First-principles data

When the reaction Si-H* + AlMe3 → Si-AlMe2* + CH4 (ligand exchange on a hydrogen-ended surface) on H/Si(111) at a coverage of one H on each first-layer Si (A_cell = 1.15 nm²) is calculated with r2SCAN+rVV10, the change in the supercell dipole moment along the outward surface normal from the pre-reaction surface to the TS is 0.16 e Å, the Hirshfeld charge at the TS geometry of the Si atom taking part in the reaction is 0.01 e, the Hirshfeld charge at the TS geometry of the H atom taking part in the reaction is -0.01 e, the Hirshfeld charge at the TS geometry of the Al atom taking part in the reaction is 0.41 e, the Hirshfeld charge at the TS geometry of the C atom taking part in the reaction is -0.19 e and the change in outward dipole moment per cell from the pre-reaction to the post-reaction surface (any gaseous product removed) is 0.17 e Å.
We ran r2SCAN+rVV10 on the etch step (*O)3Si(OH) + HF(g) → (*O)2SiF(OH) + *OH (HF breaking the Si-O back bond) on amorphous SiO2 with 1.4 free OH per nm² (at the Si that starts bonded to O at 1.62, O at 1.63, O at 1.65 and O at 1.66 Å, whose 1.66 Å bond breaks, 1.45 nm² cell) (remark: one patch of a glass that a learned potential made; one site of one small amorphous model; the surface is metastable, as it has a lower form) and found that its Δμ⊥ per cell (initial surface → adsorbed products, outward positive) is 0.04 e Å.